Simulation summary

With r²SCAN+U shifted to the HSE06 gap, we obtain for Ba3F9Fe in Pnma, orthorhombic an onset of direct absorption at 1 per μm of 5.71 eV, a theoretical onset above band gap of 0.44 eV, an onset of direct absorption at 10 per μm of 6.81 eV, a direct absorption at 589 nm of 0.00 per μm and an efficiency of an ideal solar cell 0.5 μm thick by direct absorption of 0.0 %.

With r²SCAN+rVV10, we obtain for Bi4Sn3 in P-43m, cubic a theoretical least direct gap of 0.30 eV and a theoretical band gap with spin-orbit coupling of 0.00 eV.